{"formula": "orthorhombic LaAsTe", "sg": "Pnma, no. 62", "case": "(102) surface plane", "xc": "r2SCAN+rVV10", "remark": "may be polar", "surface energy [J m-2]": 0.86}
{"formula": "Ti8ON4", "sg": "P-4m2", "case": "(201) surface", "xc": "r2SCAN", "surface energy [J m-2]": 2.04}